First-principles data

Calculations on a neutral vacant vanadium site (site 3 of 6) in V6SiC3 (P21/m, no. 11) (40-atom cell, chemical potentials of the pure elements) with GGA-PBEsol yield an E_f of 2.40 eV.
Calculations on the TiTaMoIr(110) surface (F-43m, no. 216) (4.4 Å slab) with PET-MAD-S 1.6 (machine-learned potential) yield a surface energy γ of 2.59 J/m^2.